First-principles data

MACE-MPA-0 (machine-learned potential) predicts that Cr₆CdGe (space group Pm-3) has a lowest optical phonon at the zone centre (negative if imaginary) of 99.12 cm⁻¹.
rigid-ion Morse (force field) predicts that cubic perovskite BaTiO₃ (under uniaxial strain of -2.4% in the [110] direction) has a lowest optical phonon at the zone centre (negative if imaginary) of 188.6 cm⁻¹.